First-principles data

When the recoil ejection of ZnBr from the surface of rearranged amorphous InGaZnO4 with OH, then modified by replacing OH with Br (6.9 per nm²) (kick along the outward normal to the group ZnBr as a whole with ligands that it shared with its neighbours, which has 2 Zn-O, 1 Zn-Br, 1 Br-In and 1 Br-Zn bonds to the surface and whose Zn lies 1.66 Å below the highest atom, 1.16 nm² cell at 0 K) is calculated with r²SCAN molecular dynamics (remark: not checked against measurements; may be off, as the trajectory didn't conserve energy well; a learned potential made the glass), the estimated asymptotic outward kinetic energy of ZnBr2 for an initial recoil energy of 4.775 eV is 0.39 eV.